Simulation summary

| formula | system | functional | remark | result |
|---|---|---|---|---|
| GaN(0001), with OH on three in four of the top Ga atoms and H2O on the rest | reaction O-H* + SiMe3(NMe2) → O-SiMe3* + HNMe2 (SiMe3(NMe2) = (dimethylamino)trimethylsilane), 1.05 nm² cell, gas at 10 Pa | transition-state theory on optB88-vdW//r2SCAN+rVV10 | r2SCAN+rVV10 missed its lab check on sticking probabilities; the polar slab has an unscreened field; the saddle may be that of another motion; the slab has a lower form; with estimated vibrations | log10 of the net turnover frequency in s⁻¹ at 150 °C, neglecting competing reactions -13.8; log10 of the net turnover frequency in s⁻¹ at 250 °C, neglecting competing reactions -12.1; log10 of the net turnover frequency in s⁻¹ at 350 °C, neglecting competing reactions -10.9; log10 of the net turnover frequency in s⁻¹ at 450 °C, neglecting competing reactions -10.1 |
| amorphous Al2O3 with 7.2 OH per nm² | reaction OH* + PhCOOH → C7H5O2* + H2O (PhCOOH = benzoic acid), 1.11 nm² cell, gas at 10 Pa | transition-state theory on ωB97M-V//r2SCAN+rVV10 | r2SCAN+rVV10 missed its lab check on sticking probabilities; a lower path may exist; an unconfirmed saddle; includes a surface proton's move; one patch of a glass that a learned potential made; other bonds change too; the slab has a lower form; with estimated vibrations | log10 of the net turnover frequency in s⁻¹ at 150 °C, neglecting competing reactions 4.4; log10 of the net turnover frequency in s⁻¹ at 250 °C, neglecting competing reactions 4.3; log10 of the net turnover frequency in s⁻¹ at 350 °C, neglecting competing reactions 4.3; log10 of the net turnover frequency in s⁻¹ at 450 °C, neglecting competing reactions 4.2 |
| a-Si3N4 surface bearing 4.3 NH2 groups and 4.3 NH groups per nm² | reaction Mo(C6H6)2 → Mo(C6H6)* + C6H6, 1.16 nm² supercell, gas pressure 10 Pa | transition-state theory on optB88-vdW//r2SCAN+rVV10 | r2SCAN+rVV10 missed its lab check on sticking probabilities; a lower path may exist; a structure isn't fully relaxed; its edge-sharing tetrahedra may be unusually reactive; one patch of a glass that a learned potential made; the saddle may be that of another motion; the slab has a lower form | log10 of the net turnover frequency in s⁻¹ at 150 °C, neglecting competing reactions -13.3; log10 of the net turnover frequency in s⁻¹ at 250 °C, neglecting competing reactions -10.9; log10 of the net turnover frequency in s⁻¹ at 350 °C, neglecting competing reactions -9.1; log10 of the net turnover frequency in s⁻¹ at 450 °C, neglecting competing reactions -7.9 |
| amorphous SiO2 with 4.1 OH per nm², carrying the product of O-H* + MoCp2H2 → O-MoH(C5H5)2* + H2 | reaction MoH(C5H5)2* + H2 → MoH2(C5H5)2* + H* (with that H on an atom that held the fragment), 1.45 nm² supercell, gas pressure 10 Pa | transition-state theory on r2SCAN+rVV10 | not checked against measurements; a by-product's leaving isn't counted; a product has no bond to the surface, and might desorb; an approximate top, which may be no true saddle; one patch of a glass that a learned potential made; other bonds change too; the precursor's own reaction is doubtful; the product can fall back, so it assumes a further step that takes 1 s; the slab has a lower form | log10 of the net turnover frequency in s⁻¹ at 150 °C, neglecting competing reactions -10.2; log10 of the net turnover frequency in s⁻¹ at 250 °C, neglecting competing reactions -8.8; log10 of the net turnover frequency in s⁻¹ at 350 °C, neglecting competing reactions -9.1; log10 of the net turnover frequency in s⁻¹ at 450 °C, neglecting competing reactions -9.3 |
| bare Mo(110) | reaction MoCl5 → MoCl4* + Cl* at a full inhibitor layer of pyrrole (bound by pyrrole → C4H4N* + ½ H2; 4.6 per nm²), less one molecule per cell,, 1.54 nm² cell, gas at 10 Pa | transition-state theory on rev-vdW-DF2//r2SCAN+rVV10 | not checked against measurements; other bonds change too; the inhibitors move aside, over an unknown barrier; the product can fall back, so it assumes a further step that takes 1 s; with estimated vibrations | log10 of the net turnover frequency in s⁻¹ at 250 °C, neglecting competing reactions -0.6; log10 of the net turnover frequency in s⁻¹ at 400 °C, neglecting competing reactions -0.5; log10 of the net turnover frequency in s⁻¹ at 550 °C, neglecting competing reactions -0.4 |
| clean TiN (100) facet | reaction [C2H5O]* + Ru(PhEt)(Et-chd) → [C2H5O]Ru(PhEt)* + Et-chd (Ru(PhEt)(Et-chd) = (1-ethyl-1,4-cyclohexadiene)(ethylbenzene)ruthenium) at a full inhibitor layer of ethanol (bound by EtOH → C2H5O* + ½ H2; 6.7 per nm²), 1.78 nm² supercell, gas pressure 10 Pa | transition-state theory on optB88-vdW//r2SCAN+rVV10 | not checked against measurements; from a constrained structure, not a true saddle; its electronic state is in doubt; the final products' energy is unknown; with estimated vibrations | log10 of the net turnover frequency in s⁻¹ at 150 °C, neglecting competing reactions -63.1; log10 of the net turnover frequency in s⁻¹ at 250 °C, neglecting competing reactions -51.3; log10 of the net turnover frequency in s⁻¹ at 350 °C, neglecting competing reactions -43.3 |
| amorphous WO3 slab with a surface OH density of 4.1 per nm², modeling the native oxide on tungsten | reaction Ru(tmm)(CO)3 → Ru(tmm)(CO)2* + CO (Ru(tmm)(CO)3 = tricarbonyl(trimethylenemethane)ruthenium) at a full inhibitor layer of trimethoxy(propyl)silane (bound by Si(nPr)(OMe)3 + H* → SiC5H13O2* + CH4O; 2.0 per nm²), less one molecule per cell,, 1.46 nm² supercell, gas pressure 10 Pa | transition-state theory on rev-vdW-DF2//r2SCAN+rVV10 | not checked against measurements; a structure isn't fully relaxed; from a constrained structure, not a true saddle; one patch of a glass that a learned potential made; with estimated vibrations | log10 of the net turnover frequency in s⁻¹ at 150 °C, neglecting competing reactions -18.9; log10 of the net turnover frequency in s⁻¹ at 250 °C, neglecting competing reactions -15.4; log10 of the net turnover frequency in s⁻¹ at 350 °C, neglecting competing reactions -13.0 |
| amorphous TiO2 with 4.1 OH/nm² | reaction TiCl4 → TiCl3* + Cl*, 1.46 nm² supercell, gas pressure 10 Pa | transition-state theory on HSE06-D3(BJ)//r2SCAN+rVV10 | r2SCAN+rVV10 missed its lab check on sticking probabilities; one patch of a glass that a learned potential made; the adsorbed molecule has a nearly broken bond; the product can fall back, so it assumes a further step that takes 1 s; with estimated vibrations | log10 of the net turnover frequency in s⁻¹ at 150 °C, neglecting competing reactions -4.7; log10 of the net turnover frequency in s⁻¹ at 250 °C, neglecting competing reactions -3.8; log10 of the net turnover frequency in s⁻¹ at 350 °C, neglecting competing reactions -3.4; log10 of the net turnover frequency in s⁻¹ at 450 °C, neglecting competing reactions -4.4 |